Simulation summary

Formula & Space group & Case & Theory & Surface energy [J/m2] \\
\hline
orthorhombic CoMo$_5$Ta$_6$ & Immm, #71 & (001) slab, 20.2 Å thick film & PBEsol & 3.10 \\